DFT results

r²SCAN+U gives V2O3F3 in P1 a conduction-band effective mass of 3.50 m_e.
r²SCAN+rVV10 gives ZnN2F2 in P-3m1 a conduction-band effective mass of 0.80 m_e.
r²SCAN+rVV10 gives K2GaI3 in Immm a conduction-band effective mass of 0.43 m_e.
r2SCAN meta-GGA gives Na4Er3InO8 in R-3m a conduction-band effective mass of 0.38 m_e.